With r2SCAN, we obtain for monoclinic PW2 (1 1 0) (P21/m) a specific surface energy of 2.19 J m-2. Calculations on the (112) surface of NiIr3Si2 (P-4m2) (no spin) with r2SCAN yield a specific surface energy of 2.19 J m-2. With r2SCAN, we obtain for monoclinic LiO2Pr (1 1 1) (P21/c) a specific surface energy of 1.08 J m-2. Calculations on the (210) surface of SrCuGa (P213) with r2SCAN yield a specific surface energy of 0.91 J m-2. With r²SCAN+rVV10, we obtain for the (40-3) surface of NbOI3 (C2) a specific surface energy of 0.15 J m-2. Calculations on triclinic Ir15La16O48Tb (1 1 -1) (P-1) with r2SCAN (remark: may be polar) yield a specific surface energy of 1.50 J m-2. With PBEsol, we obtain for monoclinic Al2Ca4GaO10Sc (0 1 0) (P21/c) a specific surface energy of 1.31 J m-2. With r2SCAN, we obtain for the (230) surface of Mg3ZnS4 (Pmn21) a specific surface energy of 0.59 J m-2. Calculations on triclinic Be6Cd27Ga2S35 (1 1 0) (P1) with r2SCAN yield a specific surface energy of 0.54 J m-2. With r2SCAN, we obtain for the (10-13) surface of Hf2BN (P-6m2) a specific surface energy of 2.52 J m-2. With r2SCAN, we obtain for monoclinic Cs8N22O2 (1 0 1) (Pc) a specific surface energy of 0.16 J m-2. Calculations on the (02-21) surface of Fe4AlSi3 (R3) with r2SCAN yield a specific surface energy of 2.09 J m-2. Calculations on rhombohedral Cl3Nb2Se4Si (0001) (R3) with r²SCAN+rVV10 yield a specific surface energy of 0.07 J m-2. Calculations on tetragonal Bi2CaTh (1 0 0) (P4/mmm) with r2SCAN yield a specific surface energy of 0.68 J m-2. With r²SCAN+rVV10, we obtain for trigonal K2O3Te (01-11) (P-3) (remark: perhaps lowered by a distortion) a specific surface energy of 0.38 J m-2. With r2SCAN, we obtain for monoclinic Au3Cu6Si (2 2 -3) (C2/m) a specific surface energy of 1.18 J m-2. With PBEsol, we obtain for monoclinic Nb6O (1 1 1) (C2/m) a specific surface energy of 2.68 J m-2. Calculations on monoclinic Zn9C8H12Cl18 (0 0 1) (C2) with r2SCAN yield a specific surface energy of 0.01 J m-2. Calculations on rhombohedral S14ThTi6 (0001) (R-3) with r²SCAN+rVV10 yield a specific surface energy of 0.11 J m-2. Calculations on monoclinic GaHgLiS3 (0 1 0) (Cc) with r2SCAN yield a specific surface energy of 0.35 J m-2. With r²SCAN+rVV10, we obtain for the (210) surface of Sb2SiSe4 (P42/m) a specific surface energy of 0.30 J m-2. Calculations on the (102) surface of BaGeAs2 (I-42d) with r2SCAN yield a specific surface energy of 0.54 J m-2. With r2SCAN, we obtain for the (10-12) surface of BaSr2BiI3 (P3121) a specific surface energy of 0.37 J m-2. With r²SCAN+rVV10, we obtain for trigonal Hf2InS6Zr (0001) (P-31m) a specific surface energy of 0.14 J m-2.